Simulation summary

MACE-MPA-0 (machine-learned potential) predicts that tetragonal VW2Cr3 (space group P4/mmm, tetragonal) has a V/N of 14 Å³ per atom. r2SCAN gives a (100)-oriented monoclinic InGa3Al2N6 surface (space group C2, monoclinic) (4.8 Å thick) a specific surface energy of 2.2 J m-2. vdW-DF2 predicts that monoclinic Y3FeAg (space group P21/m, monoclinic) has a N(E) within ~0.2 eV of EF of 1.181 states/eV per atom. r2SCAN gives a Te-for-I substitution (site 1 of 2) in rhombohedral Na2SrSnI6 (space group R3, rhombohedral) (1/18 substitution) a net spin magnetic moment per cell of 1 μ_B and a largest local spin magnetic moment μ_spin of 0.287 μ_B. PBEsol predicts that Ru substituting for Ga in rhombohedral LaGaO3 (space group R-3c) (1 in 8) has a net spin magnetic moment per cell of 1 μ_B and a largest local spin magnetic moment μ_spin of 0.627 μ_B. r2SCAN gives a neutral vacant Al site (13-fold site) in trigonal RuGa2Al6 (space group P31m, trigonal) (27-atom simulation cell) a N(E) within ~0.4 eV of EF of 0.292 states/eV per atom. optB86b-vdW gives a (101)-oriented tetragonal YGeS surface (space group P4/nmm, tetragonal) (10.3 Å thick) (remark: doubtful) a N(E) within ~0.2 eV of EF of 0.226 states/eV per atom. r2SCAN+SOC gives tetragonal Ag6Cu (space group I4/mmm, tetragonal) a N(E) within ~0.4 eV of EF of 0.263 states/eV per atom. PET-OMat-S (machine-learned potential) gives tetragonal SrB2C2 (space group P4/mbm, tetragonal) a V/N of 12 Å³ per atom. BLYP predicts that Mg6Pt8ZnCd (space group Cmmm) has a N(E) within ~0.4 eV of EF of 0.220 states/eV per atom. EAM (force field) predicts that Pt6Cu3NiAl6 (space group I4mm) (remark: doubtful: it relaxed to a cell whose proportions differ from the given one's by over 8%) has a Voigt–Reuss–Hill shear modulus of 53.60 GPa, a polycrystalline Young's modulus (Hill) of 144.2 GPa, a highest zone-center phonon frequency of the computed cell of 344.4 cm-1, a formation energy referenced to the P4mm phases of Pt3Cu2Al3 and Pt3Ni2Al3 of 2.487 meV/atom, a ν (Hill average) of 0.345 and an isotropic aggregate VP of 4.446 km s⁻¹. LDA predicts that a (11-20)-oriented hexagonal MgCu2In surface (space group P63/mmc, hexagonal) (10.9 Å thick) (remark: doubtful: it includes the strain energy of another functional's geometry) has a specific surface energy of 1.3 J m-2.